First-principles data

| Crystal | Space group | System | Theory | Remark | net magnetization [μ_B/atom] |
|---|---|---|---|---|---|
| FePtCu2 (100) | I-4m2 | 5.5 Å thick | HSE06 | - | 0.9 |
| CoNi3 (10-10) | R-3m | 4.9 Å thick | PBEsol | - | 1.0 |
| L21 HoCu2In | - | - | PBEsol+SOC | - | 0.9 |
| cesium silver iron chloride (110) | Fm-3m | 7.1 Å thick | r2SCAN | not the ground state | 0.5 |
| LaCoPoO6 | P312 | (11-20) surface, 10.4 Å film | r2SCAN | - | 0.1 |
| U2Ir2In | P4/mbm | - | r2SCAN | - | 0.7 |
| Ti2Mn2VFeAl2 | P-4m2 | - | PBEsol | doubtful | 0.1 |
| TiCo6Si6 | P6/mmm | - | PBEsol | - | 0.0 |